Simulation summary

Si6GeC5 (P31m), +2% biaxial strain in the (0001) plane; PBE; V/N: 12.4 Å^3/atom
monoclinic TiRuPd2Si8 (P2/m), at 4 GPa; PET-OMat-S (machine-learned potential); V/N: 15.4 Å^3/atom